PdCu3 in P63/mmc, #194, neutral interstitial N atom, 24-atom supercell, Pd-rich conditions; MACE-MPA-0 (machine-learned potential); defect formation energy 1.7 eV
Mg4SnSiO8 in C2/m, neutral O vacancy (next to 3 Mg and 1 Si), 28-atom cell, from the pure elements; DFT-r2SCAN; defect formation energy 6.8 eV
Nb13W3 in Amm2, #38, neutral vacancy on the Nb sublattice (site 7 of 7), 32-atom supercell, Nb-rich conditions; r2SCAN+D3(BJ)-ATM (remark: doubtful: it includes the strain energy of another functional's geometry); defect formation energy 3.1 eV
Sc3Ru4Si in P4/mmm, #123, neutral Ru-on-Si antisite, 32-atom host supercell, chemical potentials taken from the elemental phases; DFT-PBEsol; defect formation energy 2.5 eV
SrNiCuSi in P-6m2, #187, neutral interstitial O atom, 32-atom host supercell, chemical potentials taken from the elemental phases; DFT-r2SCAN; defect formation energy -4.0 eV
Mg3Cd2Zn3O8 in Cm, #8, neutral vacancy on the Mg sublattice (site 1 of 3), 32-atom host supercell, chemical potentials taken from the elemental phases; DFT (LDA) (remark: doubtful: it includes the strain energy of another functional's geometry); defect formation energy 8.8 eV
ordered La4As2.5P0.5 in I-4, #82, neutral vacancy on the As sublattice (site 2 of 2), 28-atom host supercell, chemical potentials taken from the elemental phases; DFT-PBEsol; defect formation energy 3.8 eV
Cd6HgTe7 in R3m, neutral Cd vacancy (site 6 of 6), 42-atom cell, from the pure elements; MACE-MPA-0+D3(BJ) (machine-learned potential); defect formation energy 1.5 eV
V5Mn6Al in Immm, #71, neutral vacancy on the Mn sublattice (next to 2 Al, 6 Mn and 6 V), 24-atom host supercell, chemical potentials taken from the elemental phases; r2SCAN+rVV10 (remark: doubtful); defect formation energy 2.6 eV
ZnAl5S8 in I-4m2, #119, neutral vacancy on the Al sublattice (4-fold site), 28-atom host supercell, chemical potentials taken from the elemental phases; vdW-DF2 (remark: doubtful: it includes the strain energy of another functional's geometry); defect formation energy 0.1 eV
Ca2PdZn3Al4 in P-4m2, #115, neutral vacancy on the Al sublattice (site 1 of 3), 30-atom host supercell, chemical potentials taken from the elemental phases; DFT-PBEsol; defect formation energy 1.8 eV
Gd5Sb3 in P63/mcm, #193, neutral interstitial H atom, 32-atom supercell, Gd-rich conditions; DFT-r2SCAN; defect formation energy -0.5 eV
TaNb2MoS8 in Pmm2, #25, neutral vacancy on the S sublattice (site 3 of 4), 24-atom host supercell, chemical potentials taken from the elemental phases; rVV10; defect formation energy 3.1 eV
ordered Cs1.5K0.5S in P-4m2, #115, neutral vacancy on the Cs sublattice (site 1 of 3), 24-atom host supercell, chemical potentials taken from the elemental phases; r2SCAN+rVV10; defect formation energy 2.9 eV
Co6NiGe4 in P3m1, #156, neutral vacancy on the Co sublattice (site 5 of 6), 33-atom host supercell, chemical potentials taken from the elemental phases; PET-OMat-S (machine-learned potential); defect formation energy 0.0 eV
In3Ga3Al2As8 in R3m, #160, neutral In-on-Ga antisite (site 1 of 3), 64-atom host supercell, chemical potentials taken from the elemental phases; DFT (LDA) (remark: doubtful: it includes the strain energy of another functional's geometry); defect formation energy 0.1 eV